dissociation step *CH2C → *CH2 + *C on the (0001) facet of Co | r2SCAN+rVV10//rev-vdW-DF2 (remark: not checked against measurements) | reaction energy with each species adsorbed separately: 1.05 eV
unsupported (011) nanosheet comprising 5 cationic layers of antipolar Pbca-ZrO2, indexed on a 10.1 × 5.3 × 5.1 Å cell, bare | PBEsol on r2SCAN+rVV10 geometries (remark: not checked against measurements) | specific surface energy (mean of both faces): 1.60 J m⁻² | energy difference E − E_m (m: bulk monoclinic P21/c phase): 776.4 meV per cation | ΔE_bulk of the parent phase relative to the m-phase (P21/c): 41.0 meV per cation | abs(E_vac(top face) − E_vac(bottom face)): 0.01 eV